formula & space group & case & theory & result \\
\hline
As4Te4 & P21/c & (10-2) surface & r²SCAN+rVV10 & surface energy σ 0.22 J m-2 \\
indium ruthenium oxide (In$_{2}$RuO$_{6}$) & P2$_{1}$2$_{1}$2$_{1}$, No. 19 & - & HSE06 hybrid DFT & site magnetic moment (max.) 0.98 μ_B; μ_0M_s 0.00 T; energy of the lowest non-ferromagnetic order relative to the ferromagnetic state -9 meV per magnetic atom \\